MgZn3S2Se2 (space group R3m); HSE06; calculated band gap: 2.64 eV
CuPt3 intermetallic (space group Pmmm); vdW-DF-C09; calculated band gap: 0.00 eV
strontium gold phosphide (Sr2AuP) (space group R-3m); PBEsol0; calculated band gap: 1.43 eV
ordered Cd0.6Zn0.4S0.8Te0.2 (space group R3m); GW (G0W0 from r2SCAN); calculated band gap: 1.36 eV
francium zinc fluoride (Fr2ZnF5) (space group P4/mmm), +2% uniaxial strain along [110]; optB88-vdW; calculated band gap: 0.00 eV
potassium strontium niobium oxide (KSrNb2O6) (space group P4/mmm); r2SCAN; calculated band gap: 0.00 eV
Mg2CuSn intermetallic (space group P4/mmm); PBEsol; calculated band gap: 0.00 eV
cubic Li3Sb, +3% biaxial strain in the (001) plane; PBE0; calculated band gap: 1.54 eV; vs experiment: unstrained Li3Sb (β, Fm-3m): band gap 1.25 eV